First-principles data

Calculations on orthorhombic NiRb2P2 (No. 63) with Slack's formula on r2SCAN's elastic constants yield a phonon thermal conductivity at room temperature (Slack model) of 1.6 W m⁻¹ K⁻¹. Calculations on monoclinic MoVKO6 (No. 8) with Slack's formula on PBEsol's elastic constants yield a phonon thermal conductivity at room temperature (Slack model) of 2.1 W m⁻¹ K⁻¹.